Computed values

At the LAK on r²SCAN geometries level, a Ga atom (neighbours O at 1.81, 1.82, 1.89 and 1.94 Å; nearest metal Zn at 2.86 Å; 3.39 Å from the defect) at an O vacancy holding one H (charge 0; as H on metal; the missing O was bonded to 2 Ga and 1 Zn; nearest metals Zn at 1.6 Å, Ga at 2.0 Å, Ga at 2.6 Å, Ga at 3.2 Å and Zn at 3.2 Å) in a-GaZnO (Ga:Zn = 1:2) (remark: a learned potential made the glass; it may ionize in a larger cell; this form is never the stable one in HSE06) shows a s-projected atomic spin population (PAW sphere) of 0.003 electrons, a p-electron spin moment of the atom within its PAW sphere of 0.003 electrons and a d-orbital spin population in the atom's PAW sphere of 0.001 electrons.